DFT results

Q: What does DFT-r2SCAN give for ScNi on c-BN(001)?
A: The interfacial energy per unit area (γ_int) is 2.51 J m⁻².

Task: estimate the r²SCAN+rVV10 with HSE06 band edges result for P-4m2 CdZnTe2(100) [zincblende (110)] on P21/c Ag2SiS3(001).
Answer: valence band discontinuity ΔEv (positive if higher in CdZnTe2) 1.08 eV and conduction band discontinuity ΔEc (positive if higher in CdZnTe2) 0.11 eV

Q: What does DFT-HSE06 give for the AlP(110)/CuGaS2(110) heterojunction, fit 4 (remark: this method missed its lab check)?
A: The valence band discontinuity ΔEv (positive if higher in AlP) is -0.07 eV and the conduction band discontinuity ΔEc (positive if higher in AlP) is 0.00 eV.

Task: estimate the r²SCAN+rVV10 result for Ni2B(101) grown on TaSi2(10-10).
Answer: work of interfacial separation 4.91 J m⁻², minimum interfacial distance 2.11 Å and contact potential across the interface 0.51 eV

Task: estimate the DFT-r2SCAN result for ScRh on AlSb(001).
Answer: interfacial energy per unit area (γ_int) 0.47 J m⁻²

Q: What does r²SCAN with HSE06 band edges give for V3Rh on AlGaN2(10-10) (remark: this method failed its lab check)?
A: The Schottky barrier height for electrons is 1.53 eV and the Schottky barrier height for holes is 2.65 eV.

Q: What does DFT-r2SCAN give for HfGe2 on In2AsP(001)?
A: The interfacial energy per unit area (γ_int) is -0.08 J m⁻².

Q: What does r²SCAN with HSE06 band edges give for Cd on GaAs(100) (remark: this method failed a lab check: a barrier's change between two contacts on one III–V crystal; this method failed a lab check: a barrier's change between two nitrides or other such compounds on Si or Ge)?
A: The Schottky barrier height for electrons is 1.00 eV and the Schottky barrier height for holes is 0.22 eV.
In experiments on Cd on GaAs, the Schottky barrier for electrons is 0.82 eV (film, 1e+16 carriers per cm³, MOCVD-grown GaAs, metal deposited in UHV, I-V).

Q: What does r²SCAN with HSE06 band edges give for TaSn2 on 6H-SiC(000-1) (remark: this method failed its lab check)?
A: The Schottky barrier height for electrons is 2.22 eV and the Schottky barrier height for holes is 0.69 eV.

Task: estimate the r²SCAN with HSE06 band edges result for NbAu2 on 6H-SiC(000-1) (remark: this method failed its lab check).
Answer: Schottky barrier height for electrons 1.82 eV and Schottky barrier height for holes 1.09 eV

Task: estimate the r²SCAN+rVV10 result for C2/c CaAl4O7(100) on P42/mnm MgF2(101).
Answer: work of interfacial separation 1.00 J m⁻², minimum interfacial distance 1.88 Å and interface dipole -0.92 eV

Q: What does r²SCAN+rVV10 give for ZnSe(110) grown on InGaP2(100) [zincblende (110)], fit 3?
A: The work of separation (WoS) is 0.57 J m⁻², the minimum distance across the interface is 2.31 Å and the interface dipole is -0.21 eV.